Task: estimate the HSE06 result for tetragonal SrMnCuP2 (I-4m2, tetragonal) (remark: not the ground state).
Answer: magnetic moment per atom 0.80 μB/atom

Q: What does MACE-MPA-0 (machine-learned potential) give for Heusler Co2MnGa (-0.8% axial strain in the [110] direction)?
A: The elastic strain energy is 0.573 meV per atom and the stress along the uniaxial loading direction (positive for tension) is -1.922 GPa.

Task: estimate the PBEsol result for tetragonal TiV3NiZn (I4/mmm, tetragonal).
Answer: V/N 13.0 Å³/atom

Task: estimate the PBE0-1/3 result for Sc2AlN3 (I4/mmm) (+2.25% uniaxial strain along [001]).
Answer: calculated minimum direct band gap 2.892 eV

Task: estimate the PBEsol result for monoclinic ordered MnS0.75Te0.25 (Cm, monoclinic) (remark: not the ground state).
Answer: magnetic moment per atom 2.40 μB/atom

Task: estimate the MVS result for tetragonal Nb4Si3GeS4 (I-42m, tetragonal).
Answer: electronic density of states near the Fermi level (within about 0.4 eV) 0.428 states/eV per atom

Q: What does HSE06 give for CaGa3Al (I4mm)?
A: The calculated energy gap is 0.00 eV.

Q: What does r2SCAN give for hexagonal stannic selenide (P6_3/mmc, hexagonal)?
A: The calculated energy gap is 0.00 eV.
As measured, SnSe2 (P-3m1) has a band gap of 1.03 eV.

Task: estimate the MACE-MPA-0 (machine-learned potential) result for rhombohedral ordered In1.5Al0.5Te3 (R3, rhombohedral).
Answer: V/N 31.4 Å³/atom

Task: estimate the HSE06 result for cubic Mo6PtCu (Pm-3, cubic).
Answer: electronic density of states near the Fermi level (within about 0.2 eV) 0.585 states/eV per atom

Task: estimate the r2SCAN result for monoclinic InGa2P2As (Cm, monoclinic).
Answer: avg. NN distance at the As site (4 neighbors) 2.497 Å

Task: estimate the HSE06 result for trigonal Sr4B2O6BrCl (P3m1, trigonal).
Answer: CBM effective mass 0.50 m0

Q: What does rVV10 give for rhombohedral Nb2CSe2 (R-3m, rhombohedral)?
A: The electronic density of states near the Fermi level (within about 0.2 eV) is 0.233 states/eV per atom, the G_Hill is 35.72 GPa, the VRH-averaged elastic modulus E is 90.76 GPa, the elastic stiffness c11 is 231.0 GPa, the elastic stiffness c12 is 49.16 GPa and the elastic stiffness c13 is 25.19 GPa.

Q: What does r2SCAN give for trigonal PtPbPO6 (P312, trigonal)?
A: The ρ is 7.874 g/cm3, the mean nearest-neighbour distance is 1.832 Å, the a-axis lattice constant is 4.954 Å, the lattice parameter c is 5.252 Å and the avg. NN distance at the P site (6 neighbors) is 1.717 Å.

Q: What does LDA give for MoW3Te8 (P-6m2) (remark: doubtful: it includes the strain energy of another functional's geometry)?
A: The mixing energy relative to MoTe2 and WTe2 in the P-6m2 structure is -0.909 meV per atom.

Task: estimate the r2SCAN result for trigonal ScLaPt2Al2 (P-3m1, trigonal) (remark: without LO-TO splitting).
Answer: ω_max(Γ) 330 1/cm